Computed values

At the HSE06 level, CuAl5O9 (P-3) shows a computed energy gap of 2.94 eV.
According to HSE06, Tl23Hg(P2O7)6 (P1, no. 1) has a computed energy gap of 2.62 eV.
At the HSE06 level, CaB5C2N2H3 (Cm) shows a mean atomic volume of 9.0 Å^3/atom.
According to r²SCAN+rVV10, Th3C4Sb (I-42m, no. 121) has a density of 8.89 g/cm3, an E_hull (compound itself excluded from the hull) of 201 meV per atom, an atomization energy per atom of 6.99 eV per atom and a total DOS at the Fermi energy of 0.67 per eV per atom.
At the r²SCAN level, CuGaPb2 intermetallic (I4/mcm, no. 140) shows a compression modulus of 55 GPa.
At the r²SCAN+U+rVV10 level, RbFe(CO3)2 (R3, no. 146) shows a formation energy of -1.70 eV per atom.
According to r²SCAN, Ni4Pt5 intermetallic (I4/mmm, no. 139) has a density of 16.61 g/cm3, an E_hull (compound itself excluded from the hull) of 41 meV per atom, an atomization energy per atom of 5.31 eV per atom and a total DOS at the Fermi energy of 1.19 per eV per atom.
At the r²SCAN+rVV10 level, CsRbHf4Zr4N10 (Pmc21, no. 26) shows a shear modulus of elasticity of 103 GPa and an E of 259 GPa.